[MACE-MPA-0 (machine-learned potential)] Ca₂RhAgN (space group #123), Zr at the Ca position, 1-in-12 replacement: ΔE_sub = -0.24 eV
[r²SCAN+rVV10] NbCr₂Se₆ (space group #12), neutral B interstitial, periodic cell with 27 atoms: electronic DOS in a window of about ±0.4 eV centered on the Fermi energy = 0.322 states/eV per atom, spin polarization ratio near the Fermi energy = 51.87 %, total spin magnetic moment of the cell = 16.14 μB, maximum atom-resolved spin moment = 2.943 μB
[hybrid DFT (HSE06)] BaFeAl₃ (space group #221), Mn at the Fe position, 1-in-7 replacement: electronic DOS in a window of about ±0.4 eV centered on the Fermi energy = 0.276 states/eV per atom
[BEEF-vdW] BaTaSe₃ (space group #194), Sc at the Ba position, 1-in-6 replacement (remark: doubtful: it includes the strain energy of another functional's geometry): ΔE_sub = 1.87 eV
[r²SCAN+SOC] ordered Ga₃.₅Al₀.₅N₃P (space group #156), S at the P position (next to 1 Al and 3 Ga), 1-in-8 replacement: electronic DOS in a window of about ±0.4 eV centered on the Fermi energy = 0.061 states/eV per atom
[r²SCAN-L] Ta3W3SiGe2 (space group P-6): volume per atom = 15.9 Å³/atom
[optB88-vdW] CaAuAl (space group #62), neutral native Au interstitial, 24-atom cell, chemical potentials of the pure elements (remark: doubtful: it includes the strain energy of another functional's geometry): formation energy E_f = 1.28 eV
[MVS] Co (space group #225), (111) slab, slab thickness = 8.0 Å: electronic DOS in a window of about ±0.2 eV centered on the Fermi energy = 0.865 states/eV per atom, spin polarization ratio near the Fermi energy = -72.89 %, maximum atom-resolved spin moment = 1.874 μB
[DFT (r2SCAN)] VCrPd₁₄ (space group #123), neutral Pd vacancy (site 1 of 5), periodic cell with 32 atoms: electronic DOS in a window of about ±0.4 eV centered on the Fermi energy = 1.200 states/eV per atom, spin polarization ratio near the Fermi energy = 30.28 %, total spin magnetic moment of the cell = 7.131 μB, maximum atom-resolved spin moment = 3.396 μB
[optB88-vdW] gamma′-TaCo₃, Na at the Ta position, 1-in-8 replacement (remark: doubtful: it includes the strain energy of another functional's geometry): ΔE_sub = 4.77 eV
[hybrid DFT (HSE06)] CaScPt₂Al (space group #119), (100) slab, slab thickness = 6.2 Å: calculated band gap = 0.00 eV
[hybrid DFT (HSE06)] VPt₈ (space group #139), Ge at the Pt position (next to 10 Pt and 2 V), 1-in-24 replacement: electronic DOS in a window of about ±0.4 eV centered on the Fermi energy = 0.666 states/eV per atom
[hybrid DFT (HSE06)] Sc5RhAu4 (space group P4/mmm), (110) surface, 9.4 Å film (remark: doubtful: it includes the strain energy of another functional's geometry): specific surface energy = 1.21 J/m²
[rev-vdW-DF2] Rh2AgZn3 (space group Cmmm), (010) surface, 19.0 Å film: electronic DOS in a window of about ±0.2 eV centered on the Fermi energy = 0.258 states/eV per atom
[SCAN+rVV10] Mn5Si3-type Zr₅Si₃ (space group #193), Nb at the Zr position (8-fold site), 1-in-20 replacement: electronic DOS in a window of about ±0.4 eV centered on the Fermi energy = 0.489 states/eV per atom
[DFT (PBEsol)] BaHfAu₂Ga₂ (space group #187), (112̄0) slab, slab thickness = 4.4 Å: vacuum work function = 3.59 eV
[hybrid DFT (HSE06)] Co₂LiGe (space group #123): calculated band gap = 0.00 eV
[r²SCAN+D3(BJ)] ordered TiMoS₀.₅Se₃.₅ (space group #156): a = 3.366 Å, cell length c = 25.49 Å
[hybrid DFT (HSE06)] ThIr₂Ge₂ (space group #129), neutral Ir vacancy (5-fold site), 40-atom cell, chemical potentials of the pure elements (remark: doubtful: it includes the strain energy of another functional's geometry): formation energy E_f = 2.17 eV
[AM05] Sr2Sn2Se3S (space group Cm) (remark: doubtful: it includes the strain energy of another functional's geometry): enthalpy of formation = -1.35 eV per atom
[DFT-LDA] MoCo₃Si₅ (space group #156): calculated band gap = 0.00 eV
[hybrid DFT (HSE06)] Pd₃ZnIn₂ (space group #123): electronic DOS in a window of about ±0.2 eV centered on the Fermi energy = 0.285 states/eV per atom
[DFT-LDA] open-framework Si (Si24), Re at a substitutional site (site 2 of 3), 1-in-36 replacement (remark: doubtful: it includes the strain energy of another functional's geometry): ΔE_sub = 3.34 eV
[WC] Ba2Ca7 (space group P-31m), Hf substituting for Ca (next to 6 Ba and 6 Ca), 4.76% Hf: electronic DOS in a window of about ±0.4 eV centered on the Fermi energy = 1.284 states/eV per atom